Computed values

| formula | space group | functional | result |
|---|---|---|---|
| monoclinic Ba₆Te₃SeS₂ | C2/m | r²SCAN+rVV10 | 5p orbital population per Ba atom (occupied states) 6.0; Ba 5p-band center vs. VBM (occupied states) -12.39 eV; 5s orbital population per Te atom (occupied states) 1.8; Te 5s-band center vs. VBM (occupied states) -9.16 eV; 5p orbital population per Te atom (occupied states) 5.4; Te 5p-band center vs. VBM (occupied states) -0.85 eV |
| LaRh5Sb2 | Immm | r²SCAN | volume-normalised absorption cross-section of a small spherical particle in water over 400–700 nm 17 μm²/μm³; volume-normalised absorption cross-section of a small spherical particle in water over 700–1350 nm 4.3 μm²/μm³ |